DFT results

We ran r2SCAN meta-GGA on Y2 Zn17 (R-3m, no. 166) and found that its ρλ figure of merit along the worst transport axis is 20.6 ×10⁻¹⁶ Ω m².
When Br6 Co1 K2 (R-3m, no. 166) is calculated with r²SCAN+U+rVV10, the ρλ figure of merit along the worst transport axis is 50.8 ×10⁻¹⁶ Ω m² and the transport spin polarisation is 92 %.
We ran r2SCAN meta-GGA on Ba2 Ga3 Pd5 (Ibam, no. 72) and found that its ρλ figure of merit along the worst transport axis is 39.4 ×10⁻¹⁶ Ω m².
When Ga1 Pd1 Rh1 Zr1 (I-4m2, no. 119) is calculated with r2SCAN meta-GGA, the ρλ figure of merit along the worst transport axis is 87.9 ×10⁻¹⁶ Ω m².
When In4 Rh3 (R-3m, no. 166) is calculated with r2SCAN meta-GGA, the ρλ figure of merit along the worst transport axis is 21.9 ×10⁻¹⁶ Ω m².
When Ga1 Ru6 Zr5 (Immm, no. 71) is calculated with r2SCAN meta-GGA, the ρλ figure of merit along the worst transport axis is 28.3 ×10⁻¹⁶ Ω m².
When Ag2RhGa (P4/mmm) is calculated with r2SCAN meta-GGA, the ρλ figure of merit along the worst transport axis is 34.4 ×10⁻¹⁶ Ω m².
When Ca4 Ga1 N1 (Cmcm, no. 63) is calculated with r²SCAN+rVV10, the ρλ figure of merit along the worst transport axis is 169 ×10⁻¹⁶ Ω m² and the transport spin polarisation is 34 %.
We ran r2SCAN meta-GGA on Fe2 P2 Sr1 (I4/mmm, no. 139) and found that its ρλ figure of merit along the worst transport axis is 102 ×10⁻¹⁶ Ω m².
When Al5 Ti1 (P6_322, no. 182) is calculated with r2SCAN meta-GGA, the ρλ figure of merit along the worst transport axis is 18.7 ×10⁻¹⁶ Ω m² and the transport spin polarisation is -23 %.
We ran r²SCAN+rVV10 on Ag1 In2 Mg1 Te4 (Fmm2, no. 42) and found that its ρλ figure of merit along the worst transport axis is 260 ×10⁻¹⁶ Ω m².
When As1 O2 V1 (C2/m, no. 12) is calculated with r²SCAN+U, the ρλ figure of merit along the worst transport axis is 146 ×10⁻¹⁶ Ω m².
We ran r2SCAN meta-GGA on Gd5 Pb3 (P6_3/mcm, no. 193) and found that its ρλ figure of merit along the worst transport axis is 161 ×10⁻¹⁶ Ω m² and its transport spin polarisation is 65 %.
When ordered TiGe0.25Si1.75 (I2_12_12_1, no. 24) is calculated with r2SCAN meta-GGA, the ρλ figure of merit along the worst transport axis is 15.3 ×10⁻¹⁶ Ω m².
We ran r2SCAN meta-GGA on MgPdZn2 (Pmmn) and found that its ρλ figure of merit along the worst transport axis is 12.5 ×10⁻¹⁶ Ω m².
We ran r2SCAN meta-GGA on Co1 Ir1 Ni1 (Imm2, no. 44) and found that its ρλ figure of merit along the worst transport axis is 11.6 ×10⁻¹⁶ Ω m² and its transport spin polarisation is 22 %.
We ran r2SCAN meta-GGA on Au2Zn3 (P-3m1) and found that its ρλ figure of merit along the worst transport axis is 10.7 ×10⁻¹⁶ Ω m².
We ran r2SCAN meta-GGA on Ag1 Ba1 Ge1 In2 (I4mm, no. 107) and found that its ρλ figure of merit along the worst transport axis is 118 ×10⁻¹⁶ Ω m².
We ran r2SCAN meta-GGA on Cu1 Ge2 Sr1 Zn1 (I-4m2, no. 119) and found that its ρλ figure of merit along the worst transport axis is 23.9 ×10⁻¹⁶ Ω m².
When Cu3 Fe2 Mg1 O8 (R-3m, no. 166) is calculated with r²SCAN+U, the ρλ figure of merit along the worst transport axis is 53.7 ×10⁻¹⁶ Ω m² and the transport spin polarisation is 100 %.
We ran r2SCAN meta-GGA on Hf4 V1 Zn3 (P4/mmm, no. 123) and found that its ρλ figure of merit along the worst transport axis is 74.2 ×10⁻¹⁶ Ω m².
We ran r2SCAN meta-GGA on Pd3 Pt4 Rh1 (Immm, no. 71) and found that its ρλ figure of merit along the worst transport axis is 7.61 ×10⁻¹⁶ Ω m².
When CrFeZn2 (P4mm) is calculated with r2SCAN meta-GGA, the ρλ figure of merit along the worst transport axis is 26.4 ×10⁻¹⁶ Ω m² and the transport spin polarisation is 27 %.
When Al3 Ga2 Sr1 (C2/m, no. 12) is calculated with r2SCAN meta-GGA, the ρλ figure of merit along the worst transport axis is 64.4 ×10⁻¹⁶ Ω m².
We ran r2SCAN meta-GGA on Sr3Pd2Au9 (Immm) and found that its ρλ figure of merit along the worst transport axis is 34.2 ×10⁻¹⁶ Ω m².
We ran r2SCAN meta-GGA on TiCo3 (R-3m) and found that its ρλ figure of merit along the worst transport axis is 16.2 ×10⁻¹⁶ Ω m² and its transport spin polarisation is 14 %.
We ran r2SCAN meta-GGA on Ge2 Zn2 Zr1 (Cmcm, no. 63) and found that its ρλ figure of merit along the worst transport axis is 34.3 ×10⁻¹⁶ Ω m².
When Bi2 In9 Zn1 (P4/mmm, no. 123) is calculated with r2SCAN meta-GGA, the ρλ figure of merit along the worst transport axis is 26.2 ×10⁻¹⁶ Ω m².
We ran r2SCAN meta-GGA on Ba2Sn3Ge (Pmm2) and found that its ρλ figure of merit along the worst transport axis is 35.9 ×10⁻¹⁶ Ω m².
When Ca1 Ga4 Pt3 (P4/mmm, no. 123) is calculated with r2SCAN meta-GGA, the ρλ figure of merit along the worst transport axis is 15.7 ×10⁻¹⁶ Ω m².
When Ag3 F8 Np1 (I4/mmm, no. 139) is calculated with r²SCAN+U, the ρλ figure of merit along the worst transport axis is 324 ×10⁻¹⁶ Ω m² and the transport spin polarisation is 100 %.
When Fe1 Ir1 Zr1 (Imma, no. 74) is calculated with r2SCAN meta-GGA, the ρλ figure of merit along the worst transport axis is 24.8 ×10⁻¹⁶ Ω m².